We ran r2SCAN+D4 on orthorhombic Sb2Se3 [Pnma] ((100)-plane biaxial strain: -1%) and found that its calculated lowest direct bandgap is 1.126 eV. When unstrained Sb2Se3 (orthorhombic, Pnma) is measured, the smallest direct gap is 1.17 eV (298 K).
When Rb2TlAsO4 [Imm2] is calculated with PBEsol0, the calculated lowest direct bandgap is 5.561 eV.
When Al4PAs3 [R3m] (under 6 GPa pressure) is calculated with DFT-LDA, the calculated lowest direct bandgap is 2.104 eV.
We ran HISS on RaAuSF [P4/nmm] and found that its calculated lowest direct bandgap is 1.632 eV and its harmonic mean of the directional hole effective masses is 0.768 m₀.
When CaAgI2Br [C2] is calculated with GW (G0W0@r2SCAN), the calculated lowest direct bandgap is 4.602 eV.
When CoIr3Sb4Te4 [R3] ((0001)-plane biaxial strain: -1.2%) is calculated with HSE06 hybrid DFT, the calculated lowest direct bandgap is 1.368 eV, the E(ε) − E(0) is 5.287 meV atom⁻¹ and the mean in-plane stress σ_∥ (positive = tensile) is -3.366 GPa.
When Ga4AlPAs4 [R3m] is calculated with HSE06 hybrid DFT, the calculated lowest direct bandgap is 1.536 eV.
We ran r2SCAN+SOC on YCuOS [P4/nmm] (under 5 GPa pressure) and found that its calculated lowest direct bandgap is 2.176 eV.